{"compound": "tetragonal dibarium magnesium disilicate", "system": "Al replacing Mg, at the chemical potential limit most favorable to the defect", "method": "r²SCAN with HSE06 band edges", "defect formation energy at the valence band maximum (q = +1) [eV]": -4.22, "defect formation energy at the valence band maximum (q = 0) [eV]": 1.63, "defect formation energy at the valence band maximum (q = -1) [eV]": 7.61}
{"compound": "wurtzite-stannite Cu₂MgSiSe₄", "system": "H interstitial, at the chemical potential limit most favorable to the defect", "method": "r²SCAN with HSE06 band edges", "defect formation energy at the valence band maximum (q = +1) [eV]": 1.07, "defect formation energy at the valence band maximum (q = -1) [eV]": 2.77}
{"compound": "trigonal YAlTeO₆", "space_group": "P-31c, trigonal", "system": "Cr replacing Te", "method": "r²SCAN with HSE06 band edges", "remark": "further charges may be stable", "zero-phonon line for hole capture in charge state -2 [eV]": 3.21, "Franck-Condon shift dFC for capture of a hole by a center of charge -2 [eV]": 0.89, "mean energy of the phonons coupled to hole capture by a centre of charge -2 [meV]": 78, "lower-bound estimate of the Huang–Rhys parameter S for hole trapping in charge state -2": 11.5, "classical barrier ΔEb for non-radiative hole capture in the -2 charge state [eV]": 1.51, "peak emission energy Eem for hole capture at charge -2 (if radiative) [eV]": 2.32}
{"compound": "Nb₀.₅Mn₀.₅B₂", "space_group": "P6/mmm, hexagonal", "system": "random alloy", "method": "r²SCAN", "formation enthalpy [eV per atom]": -0.52}
{"compound": "monoclinic ScAs₃S₆ (1 0 -1)", "space_group": "P2₁/m, monoclinic", "system": "As-terminated, with S and S beneath", "method": "r²SCAN+rVV10", "specific surface energy [J/m^2]": 0.21}
{"compound": "rutile titanium(IV) oxide", "space_group": "P4₂/mnm, tetragonal", "system": "defect pair of Al replacing Ti and Ga replacing Ti", "method": "HSE", "remark": "sensitive to the host's soft mode", "transition level (0/2−) above Ev [eV]": 0.49, "transition level (0/2−) below Ec [eV]": 2.89}
{"compound": "GdRhIn2", "space_group": "Cmcm", "system": "(010) surface, ending in Gd over 2 In", "method": "r²SCAN", "vacuum work function [eV]": 3.29}
{"compound": "Cu2SiS3", "space_group": "Cmc21", "system": "interstitial S", "method": "r²SCAN with HSE06 band edges", "remark": "further charges may be stable", "free-to-bound emission linewidth at room temperature (hole capture in charge state -2) [eV]": 0.24}
{"compound": "Si2N2O", "space_group": "Cmc21", "system": "vacancy of O next to interstitial H", "method": "HSE", "double acceptor level (1−/2−) above Ev [eV]": 6.46, "double acceptor level (1−/2−) below Ec [eV]": 0.14}
{"compound": "G-phase V₆Ni₁₆Si₇ (1 1 1)", "system": "terminated by 3 V, with 3 Ni beneath and, on the other side, terminated by 3 Ni, with Ni₂Si₄ beneath", "method": "r²SCAN", "averaged surface energy E_surf [J/m^2]": 2.27, "mean tensile surface stress averaged over in-plane directions [N/m]": 1.2}
{"compound": "tetragonal AgHg₂AlS₄", "space_group": "I-42m, tetragonal", "system": "H interstitial, at the chemical potential limit most favorable to the defect", "method": "r²SCAN with HSE06 band edges", "midgap formation energy [eV]": 0.68}
{"compound": "triclinic Pr₆RuBr₁₀ (0 1 0)", "space_group": "P-1, triclinic", "system": "Br-terminated, with Br and Pr beneath, from the bulk band edges", "method": "r²SCAN+rVV10", "remark": "4f levels left out", "E_vac − E_CBM [eV]": 3.65}
{"compound": "tetragonal SrCu₂O₄", "space_group": "I4₁/a, tetragonal", "system": "Y replacing Sr", "method": "r²SCAN with HSE06 band edges", "remark": "further charges may be stable", "number of unpaired electrons (q = +1)": 0.00, "number of unpaired electrons (q = 0)": 1}
{"compound": "monoclinic CuNb₁₃O₃₃", "space_group": "C2/m, monoclinic", "system": "Nb-on-Cu antisite defect", "method": "r²SCAN with HSE06 band edges", "remark": "further charges may be stable; By its imaginary polar vibration the perfect crystal would distort at 0 K, and these numbers are for the undistorted form", "number of unpaired electrons (q = +4)": 0.00, "number of unpaired electrons (q = +3)": 1, "number of unpaired electrons (q = +2)": 0.00}
{"compound": "cubic ZrPt₃ (1 1 0)", "system": "terminated by a half layer of ZrPt, with 2 Pt beneath", "method": "r²SCAN", "mean in-plane tensile surface stress [N/m]": 3.0}
{"compound": "orthorhombic YCrS₃ (0 1 0)", "space_group": "Pnma, orthorhombic", "system": "terminated by a half layer of Cr, with S beneath, from the bulk band edges", "method": "r²SCAN", "ionization potential [eV]": 5.50}
{"compound": "Ba2Sr3InAl5", "space_group": "P-6m2", "system": "(0001) surface, ending in half a plane of SrIn over Ba", "method": "r²SCAN", "specific surface energy [J/m^2]": 0.66}
{"compound": "Ti3W", "space_group": "Fm-3m", "system": "(110) surface, ending in Ti3W over Ti3W", "method": "r²SCAN", "specific surface energy [J/m^2]": 2.06}
{"compound": "α-PbO2-type germanium(IV) oxide", "system": "S replacing O", "method": "r²SCAN with HSE06 band edges", "remark": "further charges may be stable", "number of unpaired electrons (q = +3)": 1, "number of unpaired electrons (q = +2)": 0.00, "number of unpaired electrons (q = 0)": 0.00}
{"compound": "monoclinic barium disilicate", "space_group": "C2/c, monoclinic", "system": "Al replacing Si, Wyckoff position 8f (0.24, 0.38, 0.18)", "method": "r²SCAN with HSE06 band edges", "number of unpaired electrons (q = 0)": 1, "number of unpaired electrons (q = -1)": 0.00}
{"compound": "tetragonal CaCuN", "space_group": "P4₂/mmc, tetragonal", "system": "Mg replacing Cu", "method": "r²SCAN with HSE06 band edges", "remark": "further charges may be stable", "donor level (1+/0) above Ev [eV]": 1.37, "donor level (1+/0) below Ec [eV]": 0.01}
{"compound": "triclinic Te₃SeO₈", "space_group": "P-1, triclinic", "system": "Cl replacing O, 2i site at (0.32, 0.36, 0.07), under the growth conditions most favorable for the defect", "method": "r²SCAN+rVV10 with HSE06 band edges", "remark": "further charges may be stable", "midgap formation energy [eV]": 1.65}
{"compound": "hexagonal DyPdIn (11-20)", "space_group": "P-62m, hexagonal", "system": "terminated by 2 Dy, with In beneath", "method": "r²SCAN", "vacuum work function [eV]": 3.50}
{"compound": "Ce2NiB10", "space_group": "Pbam", "system": "(201) surface, ending in 2 B over B", "method": "r²SCAN", "specific surface energy [J/m^2]": 1.76}